Calculated properties

Formula, Space group, System, Functional, Remark, Result
LaInAl3, I4mm, -, r²SCAN+SOC, -, formation energy from the elements -0.4 eV/atom
Cr6AlSi, P4/mmm, -, PBEsol, doubtful, bulk modulus B 180 GPa
NiSiO3, R3c, -, PBEsol, doubtful, electron effective mass m* 4.29 m_0
Hg3ZnS2Se2, Cmm2, -, HSE06, -, electron effective mass m* 0.06 m_0
Sr4Se3Te, I4/mmm, on the lattice of Ba4Se3Te, r2SCAN, -, static dielectric constant ε_0 21
Ca2MgBiAs, Cmc21, -, DD-RSH-CAM, -, computed band-gap energy 1.2 eV
PtTe, R-3m, -, optB88-vdW, -, DOS within ~0.2 eV of E_F 0.525 states/eV per atom; Fermi velocity averaged over the Fermi surface 6.996 10⁵ m/s
CuAuSn, I4mm, -, AM05, "doubtful: the k-mesh, or the interpolation on it, may be too coarse", DOS within ~0.2 eV of E_F 0.297 states/eV per atom; Fermi velocity averaged over the Fermi surface 10.17 10⁵ m/s
GaAsSe4, P-42c, -, r2SCAN, -, electron effective mass m* 0.86 m_0
TlInBi2S4, R-3m, 2/2 SL, PET-OMat-S (machine-learned potential), -, formation energy from the elements -0.4 eV/atom
Ca2ZnRu2, C2/m, -, HISS, -, V/N 21 Å3/atom
SnPbS2, Pm, -, PBEsol on HSE06 bands+SOC, doubtful: the result may have an error that comes from the set-up or the analysis, isotropic average of the electron mobility at T = 300 K 550.5 cm²/Vs